Benchmark for La3Ni (Pnma)

Formation energy: calculated: LAK -0.091 eV/atom; MACE-MPA-0 (a learned potential that was trained on PBE), at its own relaxed structure and not DFT's -0.204 eV/atom; PBEsol -0.167 eV/atom; optB86b-vdW -0.192 eV/atom; vdW-DF2 -0.274 eV/atom; HSE06 -0.178 eV/atom; revTPSS -0.12 eV/atom; PBE0 -0.189 eV/atom; BEEF-vdW -0.204 eV/atom; LDA -0.165 eV/atom; rev-vdW-DF2 -0.201 eV/atom; vdW-DF3-opt2 -0.2 eV/atom; BEEF-vdW, with its ensemble's spread -0.204 eV/atom; PBE -0.188 eV/atom | experiment: -52.1 kJ/mol, or -0.135 eV/atom (formation enthalpy)